{"formula": "reidite (ZrSiO4)", "case": "(001) slab, 5.3 Å slab", "xc": "rigid-ion Morse (force field)", "surface energy [J/m2]": 1.68}
{"formula": "(10-10) beta-Nb2N surface", "sg": "P-31m, trigonal", "case": "13.7 Å slab", "xc": "PBEsol", "surface energy [J/m2]": 3.02}
{"formula": "HInO2", "sg": "Pmn21", "case": "(100) surface, 4.9 Å film", "xc": "revPBE+D3(BJ)", "remark": "doubtful: it includes the strain energy of another functional's geometry", "surface energy [J/m2]": 1.59}
{"formula": "(110) SrMgSe2 surface", "sg": "P4/mmm, tetragonal", "case": "14.8 Å slab", "xc": "r2SCAN", "surface energy [J/m2]": 0.22}
{"formula": "(001) InCl surface", "sg": "Cmcm, orthorhombic", "case": "6.7 Å slab", "xc": "r2SCAN", "surface energy [J/m2]": 0.16}
{"formula": "(010) CaZrCo4Si4 surface", "sg": "C2/m, monoclinic", "case": "7.6 Å slab", "xc": "PBEsol", "surface energy [J/m2]": 2.37}
{"formula": "(11-20) WC-type MoP surface", "case": "6.4 Å slab", "xc": "SevenNet-0 (machine-learned potential)", "surface energy [J/m2]": 1.52}
{"formula": "(11-20) TaPbS2 surface", "sg": "P6_3/mmc, hexagonal", "case": "6.6 Å slab", "xc": "LDA", "surface energy [J/m2]": 1.30}